Calculated properties

Ru substitution for Ni at the (110) TB in MnP-type NiSi, substituting for Ni 2.7 Å from the boundary plane, one solute atom per 0.68 nm²; r²SCAN (remark: not checked against measurements); segregation energy from a substitutional site in bulk NiSi (negative if bound): 0.00 eV